First-principles data

## an extra In atom in hydrogenated amorphous silicon carbonitride (SiCN:H) with 39% H, Fermi level at mid-gap
HSE06 on r2SCAN geometries results
remark: not checked against measurements; the glass is a bond-switching model
equilibrium charge state: 1 e

## CH₂NH* → CH₂* + NH* on Si-terminated tetragonal WSi₂(112)
r2SCAN+rVV10//rev-vdW-DF2 results
remark: the same calculation in rev-vdW-DF2 missed its lab check
forward barrier E_a,fwd, referenced to the adsorbed reactant: 1.47 eV
apparent activation energy relative to the gas-phase reactant: -0.61 eV

## fluorine transfer from adsorbed SiClF to the Si-terminated (101̄1) surface of hexagonal MoSi₂ to form adsorbed SiCl
r2SCAN+rVV10//rev-vdW-DF2 results
remark: not checked against measurements
surface reaction energy ΔE, each adsorbate in its own cell: -0.07 eV

## monoclinic HfO₂, carbon substituting for hafnium (C_{Hf}), neutral charge state, relaxed off-site C, interstitial-vacancy-like configuration
r²SCAN results
C displacement from the ideal lattice site: 1.29 Å

## O vacancy decorated with NH near the interface of amorphous HfO₂ on amorphous InGaZn₄O₇, 0.6 Å from interface 1 on the amorphous InGaZn₄O₇ side
r²SCAN results
remark: one site in one model; the glass itself may hold the carrier; the passivant doesn't stay bonded at the defect; the same calculation in HSE06 missed its lab check
(+3/0) charge transition level above the VBM of amorphous InGaZn₄O₇: 0.46 eV

## AlH(CH₃)Br* dissociation to Al(CH₃)Br* + H* on the Al₃Sc(111) surface exposing both Al and Sc
harmonic transition-state theory on RPBE//rev-vdW-DF2 results
log10 of the forward rate coefficient in s⁻¹ at 200 °C: 13.0
log10 of the forward rate coefficient in s⁻¹ at 300 °C: 13.1
log10 of the forward rate coefficient in s⁻¹ at 400 °C: 13.1
base-10 logarithm of the per-site reverse rate constant in s⁻¹ at 300 °C and unit coverages: 9.4
log10 of the reactive sticking coefficient at 300 °C: 0.0

## Mo(CO)₆ on the unhydroxylated, clean rutile TiO₂(110) slab, undissociated, 0.87 molecules/nm²
r2SCAN+rVV10 results
energy cost of deforming the surface to its adsorbed geometry: 0.06 eV
adsorbate distortion energy: 0.11 eV
E_int between the deformed adsorbate and surface: -1.06 eV
E_c^nl contribution to E_ads: -0.54 eV

## amorphous InGaZnO4 (cooled at 270 K/ps), O atom (bonded to 3 In and 1 Zn; 2.50 Å from the defect) at an O vacancy (charge +2; the missing O was bonded to 2 In and 1 Ga; nearest metals In at 2.6 Å, In at 2.6 Å, Zn at 2.8 Å, In at 2.9 Å and Ga at 3.1 Å)
r²SCAN results
remark: such values missed their lab check; a learned potential made the glass; the sign means little, as η is near 1
nuclear quadrupole coupling constant C_Q of ¹⁷O: 2.23 MHz
EFG tensor asymmetry: 0.96

## gas-phase dissociative electron attachment e⁻ + SnCl2(NMe2)2 → SnCl(NMe2)2⁻ + Cl
ωB97M-V//ωB97X-D3(BJ) results
remark: not checked against measurements
thermodynamic threshold energy at 0 K: 0.94 eV

## amorphous In-Ga-Zn oxide (In:Ga:Zn = 10:1:1), O atom (bonded to 3 In; 3.67 Å from the defect) at interstitial H (charge +1; as a hydroxyl; nearest metals Zn at 2.2 Å, In at 2.6 Å, In at 2.7 Å, In at 2.8 Å and In at 2.9 Å)
r²SCAN results
remark: such values missed their lab check; a learned potential made the glass
nuclear quadrupole coupling constant C_Q of ¹⁷O: -3.20 MHz
EFG tensor asymmetry: 0.65

## bare Cu(111), reaction SiMe2(tBu)(NMe2) → SiMe2(tBu)* + NMe2* (SiMe2(tBu)(NMe2) = (tert-butyl)(dimethylamino)dimethylsilane), 0.88 nm² cell, gas at 10 Pa
transition-state theory on rev-vdW-DF2//r2SCAN+rVV10 results
remark: this method missed its lab check on sticking probabilities; with estimated vibrations
log10 of the rate constant from the adsorbed state in s⁻¹ at 250 °C: -8.1

## cyclo[C(CH₂CH₃)(SiCl₂)CHCHCHCH] on Si-terminated IrSi(011) (axes b < a < c)
rev-vdW-DF2 results
Bader charge on the adsorbate (net): -0.89 e
adsorbate-induced work function change, one adsorbate per 1.57 nm²: -0.27 eV
highest harmonic vibrational frequency of the adsorbate: 3092 cm^-1

## aqueous species In(NH₂OH)₃(H₂O)₃³⁺, octahedral, singlet, ligand bound by 3 O on N, protonated at amine N ×3; ligand, in any protonation state: hydroxylamine
ωB97M-V/SMD//B3LYP-D4 with 12 explicit outer waters results
total IAO charge on the outer water molecules: 0.53 e

## a-SiO₂ surface with OH coverage of 4.1 nm⁻², etch step (*O)SiF3 + H2O(g) + H2O(g) → *OH + H2O(g) + SiF3(OH)(g) (H2O breaking the last Si-O back bond, with a second H2O as the proton's relay; once the site has reacted with 2 HF), scission of the 1.60 Å bond at the Si with starting bonds Si-F 1.56, 1.57, 1.57 Å and Si-O 1.60 Å, in-plane cell area 1.45 nm²
rev-vdW-DF2//r2SCAN+rVV10 results
remark: not checked against measurements; one patch of a glass that a learned potential made; one site of one small amorphous model; the surface is metastable, as it has a lower form
coadsorption energy E_coads of both reactant molecules (negative = bound): -1.16 eV
E(separated products) − E(separated reactants): 0.09 eV
energy of reaction from infinitely separated reactants to surface-bound products prior to desorption: -0.78 eV
total desorption energy of the two gaseous products: 0.87 eV

## reaction Ru(CH2CHCHCH2)(PhEt)* → Ru(PhEt)* + CH2CHCHCH2* on Ru(0001) precovered with 10.1 H per nm², 1.59 nm² cell, PhEt: ethylbenzene
r2SCAN+rVV10//rev-vdW-DF2 results
remark: the same calculation in rev-vdW-DF2 missed its lab check on clean surfaces' barriers; the barrier may be far too high, as the path may not begin at the reactant's lowest pose; the search may have missed a lower arrangement of the layer; the saddle is mainly another motion than the bond's breaking
forward barrier E_a,fwd, referenced to the adsorbed reactant: 1.84 eV
apparent activation energy relative to the gas-phase reactant: -1.45 eV
ΔE_a,app (covered − clean), with gas-phase reference states: 2.00 eV

## Al₂Cu (No. 140), free-standing wire, 1.35 nm across and running along [110],, 84 atoms per unit cell, composition Al₅₆Cu₂₈
PBEsol on rescaled r2SCAN geometries results
remark: not checked against measurements
energy per atom relative to the bulk crystal at 0 K: 0.401 eV atom⁻¹
excess energy normalized by the nominal surface area at 0 K: 1.50 J/m²

## amorphous In2O3, O atom (bonded to 4 In at 2.06 to 2.40 Å), defect-free, quenched sample 2
r²SCAN results
remark: such values missed their lab check; a learned potential made the glass
nuclear quadrupole coupling constant C_Q of ¹⁷O: -2.25 MHz
EFG tensor asymmetry: 0.52

## otherwise H-passivated Si(001)-2×1 surface, reaction SiHCl3(g) → SiHCl2* + Cl* (dissociative adsorption) at neighbouring atoms of two dimers in one row (bare Si and bare Si), slab model with a 2.36 nm² lateral cell
HSE06-D3(BJ)//r2SCAN+rVV10 results
remark: r2SCAN+rVV10 missed its lab check on barriers
barrier height referenced to the adsorbed state: 0.36 eV
transition state energy with respect to the isolated reactants: -0.23 eV
E_a,rev: 2.58 eV
ΔE‡_overall, largest rise from any state to a subsequent one: 0.36 eV

## reaction HF + SiH(OH)(SiH₃)₂ → SiHF(SiH₃)₂ + H₂O in aqueous solution, purely implicit solvation in pure water, undissociated molecules at 1 M
ωB97M-V/SMD//B3LYP-D4 results
remark: checked against only a few measurements; the continuum hydrates HF too weakly
Gibbs free energy of reaction at 25 °C: -32.0 kJ/mol
electronic reaction energy ΔE: -40.6 kJ/mol

## H-covered Si(001)-2×1, with one Ge atom just under the site, reaction Ge2H6(g) + H* → GeH3* + GeH4(g) (exchange with a surface group; the molecule's Ge atom gives one of its own H atoms to the leaving group, and takes the surface's) at a surface Si atom, 2.36 nm² cell
HSE06-D3(BJ)//r2SCAN+rVV10 results
remark: not checked against measurements
adsorption energy prior to reaction, negative for binding: -0.54 eV
energy of reaction between isolated reactants and isolated products: -0.26 eV
E_rxn with the gaseous product still adsorbed, relative to the separated reactants: -0.48 eV
E_des (product): 0.22 eV

## AlMe2Cl adsorbed on zinc-blende ZnS(110), with one H2S for each top Zn, a third of them split into SH and H, undissociated, 0.82 molecules/nm²
HSE06-D3//r2SCAN+rVV10 results
remark: not checked against measurements
binding energy relative to ½ (Me2AlCl)2 in the gas phase (negative = more stable than the free molecule): -0.73 eV

## (0001) face of beta-Si₃N₄ carrying 6.0 NH₂ sites and 6.0 NH sites per nm², band of the N-H stretch of weakly hydrogen-bonded NH bonded to two Si (one mode per cell) at the reacting site after the step N-H* + SiH3(NiPr2) → N-SiH3* + HNiPr2, computational cell 1.5 nm² in area
r2SCAN+rVV10 results
remark: not checked against measurements; the product may have lower forms
surface-normal component of the infrared intensity per cell: 10 km/mol

## breaking of the Sn-O bond in a cluster model of SnO₂, Sn(OH)₃-OSn(OH)₃, on reaction with H₂SO₄ in the aqueous phase, 3 additional explicit water molecules, 1 M preassociated etchant, incoming ligand binds to the metal first
ωB97M-V/C-PCM//B3LYP-D4 results
remark: this method missed its lab check; in ωB97M-V/SMD it lies below a neighboring minimum, so is no barrier from that side; includes the metal's uptake of water; the metal may hold too few waters; forms with a further bridge, which can be much lower, were left out
G(TS2) − G(separated reactants) for H transfer at 25 °C: -105.1 kJ/mol

## Sn-substituted 4H-SiC (P63mc, 6.25% of C atoms replaced, dopant density 3.0×10²¹ cm⁻³), periodically repeated neutral dopants, h site coordinated by 4 Si, r2SCAN lattice constants of the pristine host, site symmetry 3m, no SOC
r²SCAN results
remark: not checked against measurements; another form is close in energy, and other methods may prefer it; the doped cell is a semimetal
calculated mean energy of the third-lowest impurity band in the gap (above the valence band edge): 2.52 eV
calculated bottom of the third-lowest impurity band in the gap (above the valence band edge): 2.34 eV
calculated top of the third-lowest impurity band in the gap (above the valence band edge): 3.04 eV
filling of the third-lowest impurity band in the gap: 17 %
share on Sn of the third-lowest impurity band in the gap: 34 %
share on Sn's neighbors of the third-lowest impurity band in the gap: 24 %